First-principles data

formula	space group	theory	result
Na<sub>2</sub>BiNbO<sub>6</sub>	R3	r2SCAN meta-GGA	density 5.43 g/cc; energy relative to the most stable decomposition products 45 meV/atom; cohesive energy E<sub>c</sub> 4.74 eV/atom
Ru<sub>2</sub>Rh<sub>3</sub>	R-3m	r2SCAN meta-GGA	density 12.43 g/cc; energy relative to the most stable decomposition products 5 meV/atom; cohesive energy E<sub>c</sub> 5.78 eV/atom; N(E<sub>F</sub>) 1.11 per eV per atom
ordered PtAs<sub>0.5</sub>P<sub>1.5</sub>	Pm	r2SCAN+rVV10	density 9.32 g/cc; cohesive energy E<sub>c</sub> 5.01 eV/atom; N(E<sub>F</sub>) 0.018 per eV per atom
TlMoO<sub>3</sub>	Pm-3m	r2SCAN+rVV10	density 9.25 g/cc; energy relative to the most stable decomposition products 88 meV/atom; cohesive energy E<sub>c</sub> 5.11 eV/atom; N(E<sub>F</sub>) 0.23 per eV per atom
Hf<sub>29</sub>TiO<sub>32</sub>N<sub>18</sub>	Cm	r2SCAN meta-GGA	density 8.97 g/cc; energy relative to the most stable decomposition products 33 meV/atom
Ba21OSe6S8F12	Cm	r2SCAN meta-GGA	density 4.65 g/cc; energy relative to the most stable decomposition products 27 meV/atom; cohesive energy E<sub>c</sub> 5.04 eV/atom
ScCoSb	F-43m	r2SCAN meta-GGA	density 6.60 g/cc; energy relative to the most stable decomposition products 129 meV/atom; cohesive energy E<sub>c</sub> 4.38 eV/atom; N(E<sub>F</sub>) 1.05 per eV per atom
Pt<sub>3</sub>Te<sub>5</sub>Se	P31m	r2SCAN+rVV10	density 9.91 g/cc; energy relative to the most stable decomposition products 11 meV/atom; cohesive energy E<sub>c</sub> 4.15 eV/atom; N(E<sub>F</sub>) 0.38 per eV per atom
TaNbC	P2<sub>1</sub>/m	r2SCAN meta-GGA	density 11.33 g/cc; energy relative to the most stable decomposition products 4 meV/atom; cohesive energy E<sub>c</sub> 7.97 eV/atom; N(E<sub>F</sub>) 0.24 per eV per atom
Ge5O8	P21/c	r2SCAN meta-GGA	density 5.50 g/cc; energy relative to the most stable decomposition products 36 meV/atom; cohesive energy E<sub>c</sub> 4.88 eV/atom
Sc<sub>3</sub>SiB<sub>5</sub>	Imma	r2SCAN meta-GGA	density 3.65 g/cc; cohesive energy E<sub>c</sub> 6.09 eV/atom; N(E<sub>F</sub>) 0.284 per eV per atom
RhPdCu<sub>2</sub>ZnAl<sub>3</sub>	P4/nmm	r2SCAN meta-GGA	density 7.59 g/cc; energy relative to the most stable decomposition products 47 meV/atom; cohesive energy E<sub>c</sub> 4.29 eV/atom; N(E<sub>F</sub>) 0.29 per eV per atom
Nb<sub>24</sub>O<sub>25</sub>	Pm-3m	r2SCAN meta-GGA	density 7.21 g/cc; energy relative to the most stable decomposition products 25 meV/atom; cohesive energy E<sub>c</sub> 6.83 eV/atom; N(E<sub>F</sub>) 0.35 per eV per atom
NaLi<sub>5</sub>MgTe<sub>4</sub>	Pmmn	optB86b-vdW	density 3.36 g/cc; energy relative to the most stable decomposition products 48 meV/atom
ordered MgSe<sub>0.75</sub>S<sub>0.25</sub>	Pm-3m	r2SCAN meta-GGA	density 3.86 g/cc; energy relative to the most stable decomposition products 26 meV/atom; cohesive energy E<sub>c</sub> 3.67 eV/atom
Mg<sub>3</sub>Pt<sub>17</sub>Ga<sub>4</sub>	Pmmm	r2SCAN meta-GGA	density 16.91 g/cc; energy relative to the most stable decomposition products 28 meV/atom; cohesive energy E<sub>c</sub> 5.29 eV/atom; N(E<sub>F</sub>) 0.53 per eV per atom